Calculated properties

HSE06 on r2SCAN geometries gives a Ga atom (neighbours O at 1.80, 1.85, 1.86 and 1.87 Å; nearest metal Zn at 2.98 Å; 2.5 Å from the defect) at interstitial H (charge +1; as a hydroxyl; nearest metals Ga at 2.4 Å, Ga at 2.5 Å, Zn at 2.9 Å, Zn at 3.1 Å and Ga at 3.2 Å) in low-density a-InGaZnO4 model with ρ = 5.24 g·cm⁻³ (remark: such values missed their lab check; a learned potential made the glass; the sign means little, as η is near 1) a quadrupole coupling C_Q of ⁷¹Ga of -12.4 MHz and a field-gradient asymmetry η of 0.96.